TaVNb2O10 [Cm, No. 8], at a pressure of 10 GPa / HSE06 / calculated lowest direct bandgap 2.947 eV
SnCdZn4O6 [Cm, No. 8] / SevenNet-l3i5 (machine-learned potential) / formation energy from the elements -1.24 eV/atom